Computed values

CO on amorphous SiO$_{2}$ bearing 4.1 nm⁻² F, coverage 0.69 per nm², intact | r2SCAN+rVV10 (remark: one small patch, and a learned potential made the glass; the surface is metastable, as it has a lower form) | min. nonbonded d(C···O), C in adsorbate, O in surface: 2.93 Å | maximum change in C–O bond length upon adsorption: 0.001 Å